compound; system; functional; remark; result
amorphous In-Ga-Zn-O (In:Ga:Zn = 1:4:1); O atom (neighbours Ga at 1.87 Å (which has 4 O), Ga at 1.91 Å (6 O), In at 2.02 Å (4 O)), quenched structure 6, no defects, broadening of 1 eV, energy axis shifted so the ZnO peak matches experiment; LAK with a full core hole on r2SCAN geometries; "not checked against measurements; a learned potential made the glass"; "O K-edge XAS peak cross-section (1st of 4 peaks) 0.87 Mb; maximum cross-section σ_max of O K-edge absorption peak 2 of 4 0.75 Mb; O K-edge absorption cross section at the 3rd of 4 peaks 0.61 Mb; cross section at the 4th of 4 maxima in the O K-edge XANES 0.55 Mb"
amorphous Ga-Zn oxide (Ga:Zn = 5:1); "O atom (neighbours Ga at 1.83 Å (which has 4 O), Ga at 1.90 Å (3 O), Zn at 1.99 Å (4 O); 3.01 Å from the defect) at an O vacancy (charge 0; the missing O was bonded to 2 Ga and 1 Zn; nearest metals Ga at 1.6 Å, Ga at 1.8 Å, Zn at 2.5 Å, Ga at 3.0 Å and Ga at 3.3 Å), 1 eV broadening, energy scale calibrated to ZnO's measured peak"; r2SCAN with a full core hole; "not checked against measurements; a learned potential made the glass"; "O K-edge XAS peak cross-section (1st of 3 peaks) 1.14 Mb; maximum cross-section σ_max of O K-edge absorption peak 2 of 3 0.62 Mb; O K-edge absorption cross section at the 3rd of 3 peaks 0.56 Mb"
amorphous-phase Ga2O3; O atom (neighbours Ga at 1.84 Å (which has 4 O), Ga at 1.84 Å (4 O), Ga at 1.90 Å (4 O)), defect-free cell from quench 6, reconstructed into a lower-energy geometry, 1 eV spectral smearing, energy scale anchored to the experimental peak of ZnO; LAK with a full core hole on r2SCAN geometries; "not checked against measurements; a learned potential made the glass"; X-ray absorption cross section at the single peak of the oxygen K edge 1.36 Mb
amorphous In-Ga-Zn-O (In:Ga:Zn = 3:2:1); O atom (neighbours Ga at 1.91 Å (which has 4 O), Zn at 2.02 Å (4 O), In at 2.16 Å (6 O), In at 2.37 Å (6 O)), quenched structure 7, no defects, broadening of 1 eV, energy axis shifted so the ZnO peak matches experiment; r2SCAN with half a core hole; "not checked against measurements; a learned potential made the glass"; "O K-edge XAS peak cross-section (1st of 3 peaks) 1.30 Mb; maximum cross-section σ_max of O K-edge absorption peak 2 of 3 0.86 Mb; O K-edge absorption cross section at the 3rd of 3 peaks 0.71 Mb"
amorphous oxide of In and Ga in the atomic ratio 2:1; "O atom (of a hydroxyl; neighbours In at 2.19 Å (which has 6 O), In at 2.34 Å (6 O), In at 2.49 Å (6 O); H at 0.979 Å; 0.98 Å from the defect) at interstitial H (charge +1; as a hydroxyl; nearest metals In at 2.5 Å, In at 2.7 Å, In at 2.7 Å, In at 2.8 Å and In at 2.9 Å), broadening = 1 eV, energy calibrated to expt. ZnO peak"; r2SCAN with half a core hole; "not checked against measurements; a learned potential made the glass"; "O K-edge XAS peak cross-section (1st of 3 peaks) 0.81 Mb; maximum cross-section σ_max of O K-edge absorption peak 2 of 3 1.18 Mb; O K-edge absorption cross section at the 3rd of 3 peaks 0.45 Mb"
amorphous In-Zn oxide (In:Zn = 1:5); O atom (neighbours Zn at 2.04 Å (which has 4 O), Zn at 2.06 Å (4 O), Zn at 2.07 Å (4 O), In at 2.36 Å (6 O), In at 2.52 Å (6 O)), defect-free, quenched sample 5, 1 eV broadening, energy scale calibrated to ZnO's measured peak; LAK with a full core hole on r2SCAN geometries; "not checked against measurements; a learned potential made the glass"; "O K-edge XAS peak cross-section (1st of 2 peaks) 1.09 Mb; maximum cross-section σ_max of O K-edge absorption peak 2 of 2 1.08 Mb"
amorphous In-Ga-Zn-O (In:Ga:Zn = 1:2:1); O atom (neighbours Ga at 1.83 Å (which has 5 O), Ga at 1.92 Å (5 O), In at 2.27 Å (6 O), In at 2.50 Å (6 O)), quenched structure 7, no defects, broadening of 1 eV, energy axis shifted so the ZnO peak matches experiment; r2SCAN with half a core hole; "not checked against measurements; a learned potential made the glass"; "O K-edge XAS peak cross-section (1st of 4 peaks) 1.10 Mb; maximum cross-section σ_max of O K-edge absorption peak 2 of 4 0.77 Mb; O K-edge absorption cross section at the 3rd of 4 peaks 0.93 Mb; cross section at the 4th of 4 maxima in the O K-edge XANES 0.93 Mb"
amorphous oxide of In and Zn in the atomic ratio 1:2; "O atom (neighbours Zn at 1.93 Å (which has 4 O), Zn at 2.01 Å (5 O), Zn at 2.10 Å (4 O), In at 2.14 Å (5 O); 2.03 Å from the defect) at an O vacancy (charge +2; the missing O was bonded to 2 In and 2 Zn; nearest metals In at 2.4 Å, In at 2.4 Å, Zn at 2.5 Å, Zn at 2.5 Å and Zn at 2.8 Å), broadening = 1 eV, energy calibrated to expt. ZnO peak"; r2SCAN with half a core hole; "not checked against measurements; a learned potential made the glass; includes a lasting rearrangement of the glass"; "O K-edge XAS peak cross-section (1st of 2 peaks) 1.05 Mb; maximum cross-section σ_max of O K-edge absorption peak 2 of 2 1.17 Mb"
amorphous Ga-Zn oxide (Ga:Zn = 1:1); "O atom (of a hydroxyl; neighbours Zn at 2.05 Å (which has 4 O), Zn at 2.05 Å (4 O), Ga at 2.19 Å (5 O); H at 0.977 Å; 0.98 Å from the defect) at interstitial H (charge +1; as a hydroxyl; nearest metals Zn at 2.4 Å, Zn at 2.4 Å, Zn at 2.5 Å, Ga at 2.6 Å and Ga at 2.7 Å), 1 eV broadening, energy scale calibrated to ZnO's measured peak"; r2SCAN with half a core hole; "not checked against measurements; a learned potential made the glass; includes a lasting rearrangement of the glass"; X-ray absorption cross section at the single peak of the oxygen K edge 1.49 Mb
amorphous oxide of Ga and Zn in the atomic ratio 1:2; mean spectrum of 56 random O atoms, defects: none, broadening: 1 eV, energy calibration: ZnO peak (expt.); LAK with a full core hole on r2SCAN geometries; "not checked against measurements; a learned potential made the glass"; X-ray absorption cross section at the single peak of the oxygen K edge 1.04 Mb
amorphous In-Ga-Zn-O (In:Ga:Zn = 4:1:1); O atom (neighbours In at 2.07 Å (which has 6 O), In at 2.16 Å (6 O), In at 2.23 Å (6 O), In at 2.41 Å (6 O)), quenched structure 7, no defects, broadening of 1 eV, energy axis shifted so the ZnO peak matches experiment; LAK with a full core hole on r2SCAN geometries; "not checked against measurements; a learned potential made the glass"; "O K-edge XAS peak cross-section (1st of 2 peaks) 0.86 Mb; maximum cross-section σ_max of O K-edge absorption peak 2 of 2 0.85 Mb"
amorphous oxide of In and Ga in the atomic ratio 1:2; O atom (neighbours Ga at 1.86 Å (which has 4 O), Ga at 1.95 Å (5 O), In at 2.13 Å (6 O)), quenched structure 3, no defects, broadening of 1 eV, energy axis shifted so the ZnO peak matches experiment; r2SCAN with half a core hole; "not checked against measurements; a learned potential made the glass"; "O K-edge XAS peak cross-section (1st of 4 peaks) 1.02 Mb; maximum cross-section σ_max of O K-edge absorption peak 2 of 4 0.74 Mb; O K-edge absorption cross section at the 3rd of 4 peaks 0.95 Mb; cross section at the 4th of 4 maxima in the O K-edge XANES 0.55 Mb"
amorphous oxide of In and Zn in the atomic ratio 1:3; O atom (neighbours Zn at 1.88 Å (which has 4 O), Zn at 1.95 Å (4 O), Zn at 1.96 Å (4 O)), quenched structure 5, no defects, broadening of 1 eV, energy axis shifted so the ZnO peak matches experiment; LAK with a full core hole on r2SCAN geometries; "not checked against measurements; a learned potential made the glass"; "O K-edge XAS peak cross-section (1st of 3 peaks) 1.07 Mb; maximum cross-section σ_max of O K-edge absorption peak 2 of 3 0.46 Mb; O K-edge absorption cross section at the 3rd of 3 peaks 0.47 Mb"